Calculated properties

We ran r2SCAN on Be14Cu3Zr2 in R32, rhombohedral and found that its magnetic moment is 0.00 μB per atom.
When Fe2Li2O5 in C2/m, monoclinic is calculated with r2SCAN+U, the magnetic moment is 0.00 μB per atom.
We ran r2SCAN on Cu2AcBaO5 in P4/mmm, tetragonal (remark: the magnetic order is undecided) and found that its magnetic moment is 0.00 μB per atom.
When defect chalcopyrite In2ZnTe4 is calculated with r2SCAN+rVV10, the magnetic moment is 0.00 μB per atom.
When NbZr2CoS6 in P6322, hexagonal is calculated with r2SCAN, the magnetic moment is 0.01 μB per atom.
When IrLi3O4 in P-1, triclinic is calculated with r2SCAN (remark: the magnetic order is undecided), the magnetic moment is 0.00 μB per atom.
When SrBaS2 in P4/nmm, tetragonal is calculated with r2SCAN+rVV10, the magnetic moment is 0.00 μB per atom.
When Fe2OCl4 in P-1 is calculated with r2SCAN, the magnetic moment is 0.00 μB per atom.
We ran r2SCAN+U on NiDyO3 perovskite in P21/c, monoclinic (remark: 4f moments left out) and found that its magnetic moment is 0.20 μB per atom.
We ran r2SCAN on FeSrH8 in I-4m2, tetragonal and found that its magnetic moment is 0.00 μB per atom.
When Al3In2Li5S10 in C2, monoclinic is calculated with r2SCAN, the magnetic moment is 0.00 μB per atom.
We ran PBE on NdCuS2 in P21/c (remark: 4f moments left out) and found that its magnetic moment is 0.00 μB per atom.
We ran r2SCAN on BeB2 in Cmcm, orthorhombic and found that its magnetic moment is 0.00 μB per atom.
When Pd6CuPb in P4/mmm is calculated with r2SCAN, the magnetic moment is 0.00 μB per atom.
When MnTcAs in P-62m, hexagonal is calculated with r2SCAN, the magnetic moment is 1.29 μB per atom.
When Ti5Se8 in P-3m1, trigonal is calculated with PBEsol, the magnetic moment is 0.06 μB per atom.